Crystal & Space group & Case & Functional & Remark & Result \\
\hline
ClF$_{3}$ adsorbed at the a-HfO$_{2}$ surface with an F density of 6.7 per nm² & - & coverage 0.84 per nm², reacted: split into F2Cl (on Hf) and F (on Hf), 1 Cl-F bond opened & HSE06-D3//r2SCAN+rVV10 & not checked against measurements; one small patch, and a learned potential made the glass; the surface is metastable, as it has a lower form; other products may be lower & reactive chemisorption energy, gas-phase reference (negative = exothermic) -2.66 eV \\
diamond-cubic Ge & Fd-3m & Cr on Ge's site, neutral, 2 unpaired electrons & GGA-PBEsol & from a small supercell, whose images affect the defect strongly; the host's gap nearly or wholly closes in this functional; sensitive to a small gap between the defect's levels & onsite force constant Φ$_{ii}$ of the chromium atom along any direction 10.5 eV/Å² \\
gaseous SiH2F(NsBu2) & - & name: (di-sec-butylamino)fluorosilane & binary-encounter-Bethe (BEB) theory on G0W0 levels//ωB97X-D3(BJ) & not checked against measurements & ionization rate constant K$_{iz}$ for Maxwellian electrons at T$_{e}$ = 2 eV 5.2e-16 m³/s; ionization rate constant K$_{iz}$ for Maxwellian electrons at T$_{e}$ = 3 eV 4.7e-15 m³/s; ionization rate constant K$_{iz}$ for Maxwellian electrons at T$_{e}$ = 5 eV 3.4e-14 m³/s; ionization rate constant K$_{iz}$ for Maxwellian electrons at T$_{e}$ = 10 eV 1.9e-13 m³/s \\
amorphous ternary oxide containing gallium and zinc in a mole ratio of 2 to 1 & - & O atom (bonded to 3 Ga at 1.84 to 1.97 Å), melt-quench model no. 4, without defects & LAK on r2SCAN geometries & such values missed their lab check; a learned potential made the glass & ¹⁷O quadrupole coupling C_Q (eQV_zz/h) 4.34 MHz \\